Calculated properties

With MS1, we obtain for a neutral vacant platinum site (VPt) (next to 6 Ag and 6 Pt) in monoclinic Ag5Pt7 in C2/m (Ag-rich environment, 36 atoms per supercell) (remark: doubtful: it includes the strain energy of another functional's geometry) a defect formation energy of 1.9 eV.
Calculations on a neutral vacant arsenic site (VAs) in hexagonal Ga3P2As in P6_3mc (36-atom supercell, referenced to the pure elements) with GGA-PBEsol (remark: doubtful) yield a defect formation energy of 3.0 eV.
With TM, we obtain for a neutral Nb-on-Ta antisite in TaNb5C3 in R3 (36-atom cell, from the pure elements) (remark: doubtful: it includes the strain energy of another functional's geometry) a defect formation energy of 0.2 eV.
With GGA-PBEsol, we obtain for a neutral vacant selenium site (VSe) (site 6 of 6) in a sheet of Ta4Co2PdSe12 (38-atom supercell, referenced to the pure elements) a defect formation energy of 2.4 eV.